Q: What does DFT-LDA give for a perovskite (SrTiO3)_4 cell with Y occupying 1 and Nb occupying 1 of the Ti positions (lowest arrangement found, stress-free, space group P1, pseudocubic axes a ≤ b ≤ c, single domain at 0 K and fixed strain) (remark: the same calculation in r2SCAN+rVV10 missed its lab check; the field probably drives it into or near another form; the cell is polar, so this may be a frozen ferroelectric's response; omits the quantum motion that keeps real SrTiO3 non-polar)?
A: The effective dielectric constant along the c axis over a ±1 MV/cm field range is 163, the induced polarization P_ind at E = 1 MV/cm (along c, stiffer polarity) is 4.62 μC/cm2, the volumetric energy density stored at a c-axis bias of 1 MV/cm of the stiffer polarity is 2.25 J/cm³, the induced polarization at 1 MV/cm in the softer direction along the c axis is 24.08 μC/cm2 and the energy stored per unit volume at 1 MV/cm with the field along c in the more easily polarised sense is 14.70 J/cm³.

Q: What does DFT-LDA give for TiO2 (rutile) ((101) film strained 25% of the way to the lattice of RuO2, space group P21/c, the ideal rutile cell's axes, single domain at 0 K and fixed strain) (remark: the same calculation in r2SCAN+rVV10 missed its lab check; undoped rutile TiO2 comes out much too soft)?
A: The cross-plane relative permittivity εr from the D–E chord between ±1 MV/cm is 231, the P_ind normal to the film (E = 1 MV/cm) is 20.39 μC/cm2 and the capacitive energy density at 1 MV/cm (E ⊥ film plane) is 9.28 J/cm³.

Task: estimate the DFT-LDA result for rutile TiO2 with 2 Ti replaced by Al and 1 oxygen vacancy in a supercell of 8 formula units (lowest arrangement found, (101) film at -1% biaxial strain, space group P1, the ideal rutile cell's axes, single domain at 0 K and fixed strain) (remark: the same calculation in r2SCAN+rVV10 missed its lab check; undoped rutile TiO2 comes out much too soft).
Answer: cross-plane relative permittivity εr from the D–E chord between ±1 MV/cm 57.3, induced polarization along the film normal at E = 1 MV/cm (stiffer bias polarity) 4.90 μC/cm2 and energy density ∫E dP on charging to 1 MV/cm in the stiffer of the two out-of-plane directions 2.42 J/cm³

Q: What does r2SCAN+rVV10 with PBEsol's Born charges and ε∞ give for anatase TiO2 co-doped with 2 Sb on Ti and 2 N on O sites per 8 formula units (lowest arrangement found, stress-free, space group Pmm2, the ideal anatase cell's axes a ≤ b, single domain at 0 K and fixed strain) (remark: this method missed its lab check; functionals disagree on whether it's polar; the cell is polar, so this may be a frozen ferroelectric's response)?
A: The differential permittivity along b averaged over fields from −1 to +1 MV/cm is 72.7, the induced dipole moment per unit volume along b in a 1 MV/cm field is 6.34 μC/cm2 and the energy stored per unit volume in a 1 MV/cm field parallel to b is 2.45 J/cm³.

Task: estimate the r2SCAN+rVV10 with PBEsol's Born charges and ε∞ result for anatase TiO2 co-doped with 1 Sc on Ti and 1 Cl on O sites per 8 formula units (lowest arrangement found, stress-free, space group P1, the ideal anatase cell's axes a ≤ b, single domain at 0 K and fixed strain) (remark: this method missed its lab check; functionals give different space groups; seems to include a switch that may be irreversible; the cell is polar, so this may be a frozen ferroelectric's response).
Answer: differential permittivity along b averaged over fields from −1 to +1 MV/cm 108, induced polarization along b at 1 MV/cm (stiffer sense) 6.33 μC/cm2, b-axis energy storage density (ESD) at 1 MV/cm in the stiffer sense 2.62 J/cm³, b-axis polarisation at 1 MV/cm relative to zero field (softer sense) 12.69 μC/cm2 and ESD at 1 MV/cm along b (softer bias polarity) 2.76 J/cm³

Q: What does DFT-LDA give for rutile TiO2 codoped with 1 Al_Ti and 1 Ta_Ti per 8 f.u. (lowest arrangement found, (101) film clamped to the lattice of IrO2, space group P1, the ideal rutile cell's axes, single domain at 0 K and fixed strain) (remark: the same calculation in r2SCAN+rVV10 missed its lab check; for one orientation of the dopants; undoped rutile TiO2 comes out much too soft)?
A: The cross-plane relative permittivity εr from the D–E chord between ±1 MV/cm is 102, the induced polarization along the film normal at E = 1 MV/cm (stiffer bias polarity) is 8.32 μC/cm2 and the energy density ∫E dP on charging to 1 MV/cm in the stiffer of the two out-of-plane directions is 4.04 J/cm³.

Task: estimate the DFT (PBEsol) result for perovskite CaTiO3 ((001) film at -2% biaxial strain, space group Pm, pseudocubic axes a ≤ b, single domain at 0 K and fixed strain) (remark: the same calculation in r2SCAN+rVV10 missed its lab check; the cell is polar, so this may be a frozen ferroelectric's response; r2SCAN+rVV10 overestimates undoped CaTiO3's permittivity).
Answer: cross-plane relative permittivity εr from the D–E chord between ±1 MV/cm 68.1, induced polarization along the film normal at E = 1 MV/cm (stiffer bias polarity) 4.38 μC/cm2 and energy density ∫E dP on charging to 1 MV/cm in the stiffer of the two out-of-plane directions 2.09 J/cm³

Task: estimate the DFT (PBEsol) result for rutile-structured TiO2 with Mg-for-Ti and F-for-O substitutions (1 and 2, respectively, per 16-f.u. supercell) (lowest arrangement found, stress-free, space group Cm, the ideal rutile cell's axes a ≤ b, single domain at 0 K and fixed strain) (remark: the same calculation in r2SCAN+rVV10 missed its lab check; functionals disagree on whether it's polar; the soft mode is very sensitive to the pseudopotentials; the cell is polar, so this may be a frozen ferroelectric's response; undoped rutile TiO2 comes out much too soft).
Answer: differential permittivity along b averaged over fields from −1 to +1 MV/cm 188, induced polarization along b at 1 MV/cm (stiffer sense) 16.29 μC/cm2, b-axis energy storage density (ESD) at 1 MV/cm in the stiffer sense 5.91 J/cm³, b-axis polarisation at 1 MV/cm relative to zero field (softer sense) 16.75 μC/cm2 and ESD at 1 MV/cm along b (softer bias polarity) 5.92 J/cm³

Q: What does r2SCAN+rVV10 with PBEsol's Born charges and ε∞ give for perovskite BaZrO3 ((001) film at -2% biaxial strain, space group I4/mcm, pseudocubic axes a ≤ b, single domain at 0 K and fixed strain) (remark: not checked against measurements)?
A: The cross-plane relative permittivity εr from the D–E chord between ±1 MV/cm is 55.1, the P_ind normal to the film (E = 1 MV/cm) is 4.79 μC/cm2 and the capacitive energy density at 1 MV/cm (E ⊥ film plane) is 2.36 J/cm³.

Q: What does DFT (PBEsol) give for MgO in the rock-salt structure ((111) film at +1% biaxial strain, space group R-3m, pseudocubic axes a ≤ b ≤ c, single domain at 0 K and fixed strain) (remark: not checked against measurements; r2SCAN+rVV10 misses the rise in permittivity seen in real (Be,Mg)O films)?
A: The cross-plane relative permittivity εr from the D–E chord between ±1 MV/cm is 10.6, the P_ind normal to the film (E = 1 MV/cm) is 0.85 μC/cm2 and the capacitive energy density at 1 MV/cm (E ⊥ film plane) is 0.42 J/cm³.

Task: estimate the r2SCAN+rVV10 with PBEsol's Born charges and ε∞ result for rutile TiO2 with 1 Ge for Ti in 8 formula units ((001) film at 0% biaxial strain, space group C2/m, the ideal rutile cell's axes a ≤ b, single domain at 0 K and fixed strain) (remark: this method missed its lab check; undoped rutile TiO2 comes out much too soft).
Answer: cross-plane relative permittivity εr from the D–E chord between ±1 MV/cm 142, P_ind normal to the film (E = 1 MV/cm) 12.48 μC/cm2 and capacitive energy density at 1 MV/cm (E ⊥ film plane) 5.98 J/cm³

Task: estimate the DFT (PBEsol) result for perovskite SrTiO3 with 2 La substituting for Sr and 1 Sr vacancy per 8 formula units (lowest arrangement found, stress-free, space group P-4m2, pseudocubic axes a ≤ b ≤ c, single domain at 0 K and fixed strain) (remark: the same calculation in r2SCAN+rVV10 missed its lab check; omits the quantum motion that keeps real SrTiO3 non-polar).
Answer: effective dielectric constant along the c axis over a ±1 MV/cm field range 224, c-axis induced polarization at E = 1 MV/cm 19.75 μC/cm2 and energy-storage density W at E = 1 MV/cm (E ∥ c) 6.41 J/cm³

Q: What does DFT-LDA give for anatase TiO2 co-doped with 1 La and 1 Sb on Ti sites per 8 formula units (lowest arrangement found, stress-free, space group P1, the ideal anatase cell's axes a ≤ b, single domain at 0 K and fixed strain) (remark: the same calculation in r2SCAN+rVV10 missed its lab check; the cell is polar, so this may be a frozen ferroelectric's response)?
A: The differential permittivity along b averaged over fields from −1 to +1 MV/cm is 55.3, the induced polarization along b at 1 MV/cm (stiffer sense) is 4.52 μC/cm2, the b-axis energy storage density (ESD) at 1 MV/cm in the stiffer sense is 2.01 J/cm³, the b-axis polarisation at 1 MV/cm relative to zero field (softer sense) is 5.09 μC/cm2 and the ESD at 1 MV/cm along b (softer bias polarity) is 2.28 J/cm³.

Q: What does DFT (PBEsol) give for anatase TiO2 with 1 Sc for Ti and 1 V for Ti in 8 formula units (lowest arrangement found, stress-free, space group P-42m, the ideal anatase cell's axes a ≤ b, single domain at 0 K and fixed strain) (remark: the same calculation in r2SCAN+rVV10 missed its lab check)?
A: The differential permittivity along b averaged over fields from −1 to +1 MV/cm is 61.2, the induced dipole moment per unit volume along b in a 1 MV/cm field is 5.33 μC/cm2 and the energy stored per unit volume in a 1 MV/cm field parallel to b is 2.64 J/cm³.

Q: What does DFT-LDA give for anatase TiO2 with 2 Ti replaced by W and 1 Ti vacancy per 8 f.u. (lowest arrangement found, stress-free, space group P2, the ideal anatase cell's axes a ≤ b, single domain at 0 K and fixed strain) (remark: the same calculation in r2SCAN+rVV10 missed its lab check)?
A: The differential permittivity along b averaged over fields from −1 to +1 MV/cm is 52.4, the induced polarization along b at 1 MV/cm (stiffer sense) is 4.08 μC/cm2, the b-axis energy storage density (ESD) at 1 MV/cm in the stiffer sense is 1.98 J/cm³, the b-axis polarisation at 1 MV/cm relative to zero field (softer sense) is 5.01 μC/cm2 and the ESD at 1 MV/cm along b (softer bias polarity) is 2.58 J/cm³.

Task: estimate the r2SCAN+rVV10 with PBEsol's Born charges and ε∞ result for TiO2 (rutile phase, 8-f.u. supercell, 1 Ti replaced with Sn) ((101) film clamped to the lattice of MoO2, space group P1, the ideal rutile cell's axes, single domain at 0 K and fixed strain) (remark: this method missed its lab check; for one orientation of the dopants; the cell is polar, so this may be a frozen ferroelectric's response; undoped rutile TiO2 comes out much too soft).
Answer: cross-plane relative permittivity εr from the D–E chord between ±1 MV/cm 120, induced polarization along the film normal at E = 1 MV/cm (stiffer bias polarity) 10.26 μC/cm2 and energy density ∫E dP on charging to 1 MV/cm in the stiffer of the two out-of-plane directions 5.06 J/cm³